First-principles data

BaNi₄As₂ (space group R3̄m) by r²SCAN => Ba 5p PDOS per atom integrated over occupied states 6.0, E_F-referenced center of mass of the occupied Ba 5p partial DOS -13.86 eV, Ni 3d PDOS per atom integrated over occupied states 8.9, E_F-referenced center of mass of the occupied Ni 3d partial DOS -1.87 eV, As 4s PDOS per atom integrated over occupied states 1.7, E_F-referenced center of mass of the occupied As 4s partial DOS -11.82 eV
RbZnScSe3 (space group Cmcm) by r²SCAN+rVV10 => zz component of the Rb electric-field-gradient tensor in its principal axis system 2.56 ×10²¹ V/m², EFG asymmetry (Rb) 0.29, absolute value of eQV_zz/h at the rubidium nucleus 8.25 MHz, highest ν_NQR(Rb) 4.19 MHz, zz component of the Zn electric-field-gradient tensor in its principal axis system -2.84 ×10²¹ V/m², EFG asymmetry (Zn) 0.35
Sb₄Se₃ (space group R3̄m) by r²SCAN+rVV10 => incompressibility 36 GPa
KNd₂NbO₆ (space group C2/m) by r²SCAN => stiffness coefficient c11 214 GPa, stiffness coefficient c12 52.2 GPa, stiffness coefficient c13 67.8 GPa, stiffness coefficient c22 229 GPa, stiffness coefficient c23 64.7 GPa, stiffness coefficient c33 171 GPa
CsCrF₆ (space group R3̄m) by r²SCAN+U => volume 18 A^3/atom
C17H19NO2 (space group P21) by r²SCAN + SOC => r2SCAN E_g w/ SOC 3.06 eV
CrFe4Co10Ge5 (space group R-3m) by r²SCAN => Drude plasma energy ħΩ_p 4.26 eV, rms electron group velocity at E_F 6.26 ×10⁵ m/s, interconnect figure of merit ρλ 18.9 ×10⁻¹⁶ Ω m², lowest free-carrier plasma energy 3.07 eV, ω_p,max 4.75 eV, ρ_0λ along the best axis 15.8 ×10⁻¹⁶ Ω m²
La5Ir2AgIn2 (space group P4/mbm) by r²SCAN => real part of the dielectric function at 633 nm -2.4, imaginary dielectric function ε_2(633 nm) 16
GdRh₂Si₂ (space group I4/mmm) by r²SCAN => Drude plasma energy ħΩ_p 3.15 eV, rms electron group velocity at E_F 5.02 ×10⁵ m/s, interconnect figure of merit ρλ 27.1 ×10⁻¹⁶ Ω m², lowest free-carrier plasma energy 2.98 eV, ω_p,max 3.24 eV, ρ_0λ along the best axis 25.1 ×10⁻¹⁶ Ω m²
HfZrPtCu (space group Amm2) by r²SCAN => real part of the dielectric function at 633 nm -4.4, imaginary dielectric function ε_2(633 nm) 19
melilite-type Eu₂MgSi₂O₇ by r²SCAN => absolute value of eQV_zz/h at the magnesium nucleus 6.42 MHz, highest ν_NQR(Mg) 1.93 MHz, zz component of the Si electric-field-gradient tensor in its principal axis system 3.60 ×10²¹ V/m², EFG asymmetry (Si) 0.68
Tl₂CuPdF₆ (space group I4/mmm) by r²SCAN => nearest-neighbour Cu–F distance 1.92 Å, nearest-neighbour Pd–F distance 2.15 Å, nearest-neighbour Tl–F distance 2.90 Å